DFT results

* ScZr$_3$ (P6$_3$/mmc): r2SCAN modulus of rigidity 46 GPa, Young modulus 118 GPa
* Li3CeBi2 (P-3m1, No. 164): r²SCAN+rVV10 formation enthalpy -0.83 eV per atom
* RbWOBr$_4$ (C2/m): r2SCAN modulus of rigidity 14 GPa, Young modulus 34 GPa
* HfW$_4$O$_{12}$ (I4/mmm): r²SCAN+U modulus of rigidity 107 GPa, Young modulus 267 GPa
* AlGeO$_3$ (P$\bar{3}$1m), neutral vacant O site, in the oxygen-rich limit: HSE06 E$_f$ 4.60 eV
* chalcopyrite lithium selenoindate: HSE06 computed minimum direct energy gap 2.61 eV [measured: LiInSe2 (Pna21): band gap = 2.83 eV (298 K)]
* Zn$_2$WO$_4$ (C2/c), substitutional As on the O site: the study of a defect (r²SCAN, against HSE06's band edges) ΔE$_f$ of the defect at midgap under optimal growth conditions for its formation 2.25 eV, E$_{form}$ (lowest-energy defect site, midgap E$_F$, growth conditions favouring the defect) 2.25 eV
* La$_{32}$N$_{31}$Se (Pm$\bar{3}$m), (210) facet: r2SCAN specific surface energy 0.80 J/m^2